DFT results

[HSE06@PBE] Na3AuH4O4 in Cm: calculated band gap = 1.33 eV
[GGA-PBE] tetragonal mercury thioindate in No. 111 (remark: doubtful): hole mass (harmonic mean over directions) = 0.454 m_e
[GGA-PBEsol] tetragonal MnFePtNi₉ in No. 99, under +1.5% shear between [001] and [110]: net moment = 0.98 μB per atom
[r²SCAN] monoclinic Mn₂P₃O₁₀ in No. 11: largest spin moment on one atom = 4.240 μB